Simulation summary

formula & symmetry & case & theory & remark & result \\
\hline
a-Si2N2O (NH2: 1.7 nm⁻², OH: 3.4 nm⁻², NH: 3.4 nm⁻²) & - & reaction BuSH → SBu* + H* (by S-H scission, opening one of the surface's Si-N bonds; BuSH = butanethiol), 1.18 nm² cell & rev-vdW-DF2//r²SCAN+rVV10 & r2SCAN+rVV10 missed its lab check on barriers; its edge-sharing tetrahedra may be unusually reactive; one patch of a glass that a learned potential made; the slab has a lower form & E_a from the adsorbed state 1.36 eV; ΔE‡ relative to the separated reactants 0.69 eV \\
bare bixbyite In2O3(111) slab & - & etch step CHF3(g) → CHF2 (on 1 O) + F (on 2 In) (CHF3 breaking its C-F bond), 1.78 nm² cell & HSE06-D3(BJ)//r²SCAN+rVV10 & not checked against measurements & energy barrier from the adsorbed reactants to the transition state 2.10 eV; saddle-point energy relative to the separated-reactant asymptote 1.60 eV; activation energy of the reverse reaction 3.65 eV; E_a,overall (largest value of later-state energy minus earlier-state energy) 2.10 eV \\
bare W(110) surface & - & reaction HfCp2Me2 → Hf(C5H5)2Me* + Me* (HfCp2Me2 = bis(cyclopentadienyl)dimethylhafnium) at a full inhibitor layer of acetic acid (bound by AcOH → C2H3O2* + ½ H2; 7.4 per nm²), less one molecule per cell,, 1.48 nm² cell, gas at 10 Pa & transition-state theory on optB88-vdW//r²SCAN+rVV10 & not checked against measurements; from a constrained structure, not a true saddle; the inhibitors move aside, over an unknown barrier; with estimated vibrations & log10 of the rate constant from the adsorbed state in s⁻¹ at 250 °C -42.0 \\
α-Al2O3 (0001) (hydroxylated, bridging OH: 15.3 nm⁻²) & - & C atom (bonded to 3 H and Al; one of 2 alike) of intact adsorbed AlMe2Cl, coverage 0.73 per nm² & r²SCAN ΔSCF on r²SCAN+rVV10 geometries & its lab check passed, but had no case like this & C 1s core-level binding energy (CLBE, from the surface's pre-adsorption vacuum level, aligned to one measured peak) 287.38 eV \\
SiFI3 adsorbed on Ru/Si-terminated CsCl-type RuSi(110) & - & - & optB88-vdW//rev-vdW-DF2 & the same calculation in rev-vdW-DF2 missed its lab check; some starts fell apart, so it may be short-lived & binding energy to the surface (negative if bound) -1.13 eV; formation energy referenced to gas-phase HF, SiH4, HI and H2 -4.40 eV \\
gaseous IrOCl2 & - & name: dichlorooxoiridium & B2GP-PLYP-D3(BJ)//ωB97X-D3(BJ) & not checked against measurements; includes a large, rough spin-orbit shift; spin-contaminated & vertical electron affinity 2.35 eV \\
first intermediate in the aqueous cleavage of the Si-O bond of Si(OH)2F-OSiH3 (a cluster model of SiO2) by acid hydrolysis with H3O⁺ & - & 4 further explicit waters, etchant at 1 mol/L, associative path; at this point: adduct & B3LYP-D4/C-PCM & - & internuclear distance of the scissile Si–O bond to the leaving group 1.648 Å \\
non-crystalline In–Ga–Zn oxide with [In]:[Ga]:[Zn] = 1:2:1 & - & random atom, defect-free & HSE06 ΔSCF on r²SCAN geometries & not checked against measurements; a learned potential made the glass & O 1s chemical shift with respect to the average O 1s binding energy in the defect-free film, highest of 32 sites 0.96 eV; 1σ of the O 1s CLS (N = 32 sites) 0.45 eV; mean core-level binding-energy shift ΔE_B of O 1s (3 sites bonded to 2 Ga and 1 Zn, zero at the O average of the defect-free film) 0.02 eV; mean core-level binding-energy shift ΔE_B of O 1s (4 sites bonded to 2 In and 1 Ga, zero at the O average of the defect-free film) -0.31 eV; mean O 1s binding energy of the 4 sites bound to 2 In, 1 Ga and 1 Zn minus that of all O atoms in the defect-free film -0.02 eV; mean core-level binding-energy shift ΔE_B of O 1s (5 sites bonded to 1 In and 2 Ga, zero at the O average of the defect-free film) 0.30 eV \\
splitting of chemisorbed SiBrI into adsorbed SiBr and an iodine adatom on Si-terminated MoSi2(112) with the tetragonal structure & - & - & rev-vdW-DF2 & this method missed its lab check & energy barrier for the surface reaction from the adsorbed initial state 0.05 eV \\
the gas-phase reaction Ge(nBu)Cl3 → GeHCl3 + C4H8 & - & C4H8: 1-butene & r²SCAN-D4//PBE0-D3(BJ) & not checked against measurements & reaction enthalpy at 298 K 137.0 kJ mol⁻¹ \\
gas-phase dissociative electron attachment e⁻ + InMe2(OSiH3) → InMe2⁻ + SiH3O & - & - & B2GP-PLYP-D3(BJ)//ωB97X-D3(BJ) & not checked against measurements & 0 K thermochemical limit for the reaction 3.14 eV \\
an O vacancy near the interface of amorphous Al2O3 on amorphous InGa3Zn2O8 & - & 1.2 Å into the amorphous Al2O3 from interface 1, at a site bonded to 2 Al + 1 Ga, Fermi level at the VBM of amorphous InGa3Zn2O8, against O2 molecules & HISS & one site in one model; includes a wider rearrangement of the stack; not converged with the cell's size; not checked against measurements & E^f (q = +1) 2.32 eV \\
pristine Ru(0001) & - & C atom (bonded to 3 H and Si; one of 3 alike) of intact adsorbed trimethyl(pyrrolidino)silane, coverage 0.99 per nm² & r²SCAN on r²SCAN+rVV10 geometries & the hole is probably overscreened in this small cell; a charge-transfer final state, so the main line may lie higher & Q_Bader of C (final state, incl. core-hole charge) -1.40 e; increase in the adsorbate's Bader electron population with the core hole (an overestimate of the charge transfer) 0.57 \\
hcp elemental sodium & - & r2SCAN structure & PBEsol + Boltzmann transport with a constant mean free path & not checked against measurements & three-axis average of the transverse orbital MR at a field-mean free path product of 100 T nm 0.00 %; three-axis average of the transverse orbital MR at a field-mean free path product of 1000 T nm 0.00 %; longitudinal orbital magnetoresistance Δρ/ρ at Bℓ = 100 T nm, averaged over three axes 0.00 %; longitudinal orbital magnetoresistance Δρ/ρ at Bℓ = 1000 T nm, averaged over three axes 0.00 % \\
non-crystalline In–Ga–Zn oxide with [In]:[Ga]:[Zn] = 2:2:1 & - & O atom (neighbours Ga at 1.81 Å (which has 4 O), In at 2.01 Å (5 O), Zn at 2.07 Å (4 O)), defect-free, quenched sample 4, 1 eV broadening, energy scale calibrated to ZnO's measured peak & r²SCAN with a full core hole & not checked against measurements; a learned potential made the glass & O K-edge absorption intensity at the top of peak 1 of 2 (as a cross section) 0.89 Mb; absolute height of the 2nd of 2 peaks in the oxygen K-edge absorption spectrum 0.74 Mb \\
Pca2_1 ZrO2 (011) slab in vacuum (8 cation layers) & - & polar axis c, with 1 × (O added as a peroxide) on each face per 38 Å² cell, faces named by its polarization as cut & r²SCAN+rVV10 & not checked against measurements; the film left that phase as it relaxed, and what it became depends on the search; rough & singlet-to-triplet excitation energy 3.7 eV \\
monoclinic hafnium(IV) oxide & - & Nb substitutional on Hf (Nb_Hf) & r²SCAN with HSE06 band edges & less sure for a partly filled d or f shell; a charge may not be stable; the host's gap may be too narrow; this method missed its lab check & (2−/1−) level relative to the valence band maximum 5.66 eV; (2−/1−) level's depth below the conduction band minimum 0.03 eV \\
the gas-phase ion-pair formation e⁻ + TiCl4(OH2) → TiCl3(OH2)⁺ + Cl⁻ + e⁻ & - & - & B2GP-PLYP-D3(BJ)//ωB97X-D3(BJ) & not checked against measurements & 0 K thermochemical limit for the reaction 7.27 eV \\
Mo(NH)Cl(ad) → MoNCl(ad) + H(ad) on β-Mo2N(001) (Mo/N-terminated) & - & - & RPBE//rev-vdW-DF2 & - & energy barrier for the surface reaction from the adsorbed initial state 1.07 eV \\
silicon carbodiimide nitride & Aea2, #41 & In substitutional on Si (In_Si) & DFT (r2SCAN) & - & indium Bader net charge at a total defect charge of -1 1.75 e; indium Bader net charge at a total defect charge of -3 0.70 e \\
T-phase (P4mm) BaTiO3 (001) layer between two grounded V (001) contacts & - & 17 cation planes thick, ending in TiO2, bcc V strained to fit the film, abrupt single-domain model & LDA on r²SCAN+rVV10 geometries & the same calculation in HSE06 missed its lab check; the electrode is strained by up to 5.9%; carriers spilled into the film in r2SCAN+rVV10, so barriers and fields reflect a pinned band edge, not the interface & E_C − E_F at the interface that the polarisation points away from -0.01 eV; electron SBH at the interface on the head side of the polarization vector -0.22 eV; Φ_p (P pointing away from the interface) 1.78 eV; p-type SBH (polarization into the interface) 1.99 eV \\
the product complex of the gas-phase ligand exchange WOF4 + AlH3 → WH(O)F3 + AlH2F & - & singlet & ωB97X-V & - & d(Al–F) for the bond formed by the reaction 1.78 Å; Mayer bond order for the aluminum–fluorine bond established in the course of the reaction 0.68 \\
NiAs-type platinum monobismuthide & - & - & TASK & not checked against measurements & ballistic conductance per unit area across the (0001) plane 0.689 ×10¹⁵ S/m²; ballistic conductance per unit area across the (10-10) plane 0.801 ×10¹⁵ S/m²; ballistic conductance per unit area across the (11-20) plane 0.816 ×10¹⁵ S/m²; ballistic conductance per unit area across the (10-11) plane 0.762 ×10¹⁵ S/m²; orientation-averaged ballistic conductance per unit area 0.757 ×10¹⁵ S/m² \\
the reaction SiBr* → Br* + Si* on Si-terminated C49-TiSi2(021) (axes a < c < b) & - & - & optB88-vdW//rev-vdW-DF2 & not checked against measurements & Δ_rE for separately adsorbed species -0.28 eV \\
gas-phase ion-pair dissociation e⁻ + C2F3I → CF2CI⁺ + F⁻ + e⁻ & - & parent molecule: trifluoroiodoethylene & B2GP-PLYP-D3(BJ)//ωB97X-D3(BJ) & not checked against measurements & 0 K thermochemical limit for the reaction 10.26 eV \\
RhCp(CO)2 adsorbed on Rh(111) precovered with 5.7 NH per nm² & - & 1.57 nm² cell & RPBE//rev-vdW-DF2 & the same calculation in rev-vdW-DF2 missed its lab check on clean surfaces; it may split as it lands & change in adsorption energy relative to the clean surface (positive = weaker binding) 0.94 eV \\
hydrogenated amorphous silicon carbonitride (SiCN:H) with 39% H (modelled as Si36N22C28H54) & - & reaction Si-CH3 + H2O → Si-OH + CH4 of one molecule with one Si-CH3 bond, at one 1.86 Å bond picked for a low transition state, with the attacked Si bonded to 3 N and 1 C, and the leaving C to 3 H and 1 Si at angles of 109°, 112° and 113° to the bond & r²SCAN on r²SCAN+rVV10 geometries & the same calculation in r2SCAN+rVV10 missed its lab check on reaction energies; the glass is a bond-switching model & energy of reaction (referenced to the free gas and pristine glass, with the byproduct desorbed to the gas phase, negative when favorable) -1.27 eV \\
dicobalt hexacarbonyl tert-butylacetylene adsorbed on bare Ir(111) & - & coverage 0.63 per nm², intact & rev-vdW-DF2 & the same calculation in r2SCAN+rVV10 missed its lab check; at best metastable, as a reacted form is lower in r2SCAN+rVV10 & ΔE_ads (negative means binding) -0.95 eV \\
α-cristobalite SiO2(101) surface with 4.9 single silanol groups per nm² & - & Zr atom (in Cl2H2NZr; bonded to N and 2 Cl, and to 2 O of the surface) of the adsorbed product of the step O-ZrCl3* + NH3 → O-ZrCl2(NH2)* + HCl (earlier: ZrCl4 binds at O-H and loses Cl as HCl), coverage 0.61 per nm² & r²SCAN+rVV10 & the product may have lower forms & d_Zr-N 2.07 Å; minimum bond distance r_min(Zr–Cl) 2.35 Å; max. Zr-Cl bond distance 2.42 Å; shortest Zr–O bond length to the surface 1.94 Å; length of the longest bond from zirconium to surface oxygen 2.41 Å; height h above the top non-H atom of the adsorbate-free slab 1.3 Å \\
ZrAl & Cmcm, no. 63 & off-center Cl on the Al site & RPBE & not checked against measurements & formation energy above that of the most favorable Cl site, at the Zr-rich extreme where the formation energy of a native defect falls to zero 0.00 eV; formation energy above that of the most favorable Cl site, at the Al-rich extreme where the formation energy of a native defect falls to zero 0.00 eV; defect formation energy relative to the lowest-energy Cl site, with chemical potentials halfway between their extremes 0.00 eV \\
amorphous InGaZnO4 of low density (4.75 g/cm³) & - & In atom (with a share of the trapped electrons; neighbours O at 2.03, 2.12 and 2.18 Å; nearest metal Ga at 2.83 Å; 3.03 Å from the defect) at interstitial H (charge -1; as a hydroxyl; nearest metals Ga at 2.6 Å, In at 2.9 Å, In at 3.0 Å, Ga at 3.8 Å and Zn at 3.8 Å) & LAK on r²SCAN geometries & such values missed their lab check, which had only other elements; a learned potential made the glass; metals trap two of the electrons, and in HSE06 such forms are almost never as stable as charge +1 & ¹¹⁵In quadrupolar coupling constant C_Q -239 MHz; quadrupole asymmetry parameter η 0.84 \\
gas-phase dissociative electron attachment e⁻ + 1,3-C4F6 → C2F3⁻ + C2F3 & - & parent molecule: hexafluoro-1,3-butadiene & ωB97M-V//ωB97X-D3(BJ) & not checked against measurements & 0 K thermochemical limit for the reaction 3.10 eV \\